Compound & Symmetry & Functional & Result \\
\hline
Ba₂AlBiO₆ & Fm-3m, #225 & SevenNet-l3i5 (machine-learned potential) & VRH shear modulus G 83.12 GPa; Young's modulus E in the Hill approximation 204.2 GPa; elastic stiffness coefficient c11 213.8 GPa; elastic stiffness coefficient c12 80.93 GPa; elastic stiffness coefficient c44 96.58 GPa; Hill-averaged Poisson ratio 0.228 \\
Nb₄VTl & Amm2, #38 & PET-OMat-S (machine-learned potential) & VRH shear modulus G 45.47 GPa; Young's modulus E in the Hill approximation 124.1 GPa; maximum zone-centre vibrational frequency of the computational cell 243.9 cm⁻¹; alloy formation enthalpy from the Cmmm parent compounds V₅Tl and Nb₅Tl 39.05 meV atom⁻¹; Hill-averaged Poisson ratio 0.364; longitudinal sound speed in the polycrystalline material 4.732 km s⁻¹ \\
ordered In₀.₂₅Ga₀.₇₅As₀.₂₅Sb₀.₇₅ & R3m, #160 & PET-OMat-S (machine-learned potential) & VRH shear modulus G 23.97 GPa; Young's modulus E in the Hill approximation 60.68 GPa; elastic stiffness coefficient c11 76.87 GPa; elastic stiffness coefficient c12 27.45 GPa; elastic stiffness coefficient c13 22.48 GPa; elastic stiffness coefficient c33 90.36 GPa \\
Hf2ZnIn & P4/mmm & PET-OMAD-S (machine-learned potential) & VRH shear modulus G 48.56 GPa; Young's modulus E in the Hill approximation 126.4 GPa; elastic stiffness coefficient c11 154.9 GPa; elastic stiffness coefficient c12 76.57 GPa; elastic stiffness coefficient c13 86.48 GPa; elastic stiffness coefficient c33 148.2 GPa \\
ordered GeTe₀.₂₅S₀.₇₅Se & P1, #1 & PET-MAD-S 1.6+D3(BJ) (machine-learned potential) & VRH shear modulus G 7.41 GPa; Young's modulus E in the Hill approximation 19.07 GPa; maximum zone-centre vibrational frequency of the computational cell 381.1 cm⁻¹; Hill-averaged Poisson ratio 0.287 \\
Hf2Zr7 & P-62m & PET-OMat-S (machine-learned potential) & VRH shear modulus G 30.95 GPa; Young's modulus E in the Hill approximation 83.38 GPa; elastic stiffness coefficient c11 146.4 GPa; elastic stiffness coefficient c12 74.15 GPa; elastic stiffness coefficient c13 54.13 GPa; elastic stiffness coefficient c33 160.1 GPa \\
Cu₃Sc₂AlSiSe₈ & P-4, #81 & PET-OMat-S (machine-learned potential) & VRH shear modulus G 14.84 GPa; Young's modulus E in the Hill approximation 40.24 GPa; elastic stiffness coefficient c11 59.15 GPa; elastic stiffness coefficient c12 34.49 GPa; elastic stiffness coefficient c13 42.55 GPa; elastic stiffness coefficient c33 64.05 GPa \\
Ca₄Zn₂N₂BiSb & Pm, #6 & PBEsol & VRH shear modulus G 31.05 GPa; Young's modulus E in the Hill approximation 78.01 GPa; maximum zone-centre vibrational frequency of the computational cell 636.0 cm⁻¹; alloy formation enthalpy from the P21/m parent compounds Ca₂ZnNBi and Ca₂ZnNSb 1.313 meV atom⁻¹; Hill-averaged Poisson ratio 0.256; longitudinal sound speed in the polycrystalline material 4.357 km s⁻¹ \\
Ag5Cu & P-3m1 & SevenNet-0 (machine-learned potential) & VRH shear modulus G 17.81 GPa; Young's modulus E in the Hill approximation 50.25 GPa; elastic stiffness coefficient c11 124.0 GPa; elastic stiffness coefficient c12 83.45 GPa; elastic stiffness coefficient c13 76.17 GPa; elastic stiffness coefficient c33 126.1 GPa \\
ordered Pt₅Se₀.₅S₃.₅ & P1, #1 & PET-MAD-S 1.6 (machine-learned potential) & VRH shear modulus G 62.57 GPa; Young's modulus E in the Hill approximation 164.7 GPa; maximum zone-centre vibrational frequency of the computational cell 374.1 cm⁻¹; alloy formation enthalpy from the P21/c parent compounds Pt₅Se₄ and Pt₅S₄ 2.817 meV atom⁻¹; Hill-averaged Poisson ratio 0.316; longitudinal sound speed in the polycrystalline material 4.378 km s⁻¹ \\
NaHgF₃ & R3c, #161 & PBEsol & VRH shear modulus G 14.14 GPa; Young's modulus E in the Hill approximation 38.34 GPa; elastic stiffness coefficient c11 73.31 GPa; elastic stiffness coefficient c12 45.35 GPa; elastic stiffness coefficient c13 34.12 GPa; elastic stiffness coefficient c33 45.15 GPa \\
Y₈Ge₃Se₅ & R-3m, #166 & PET-OMat-S (machine-learned potential) & VRH shear modulus G 41.28 GPa; Young's modulus E in the Hill approximation 102.9 GPa; elastic stiffness coefficient c11 120.1 GPa; elastic stiffness coefficient c12 35.33 GPa; elastic stiffness coefficient c13 48.10 GPa; elastic stiffness coefficient c33 105.0 GPa \\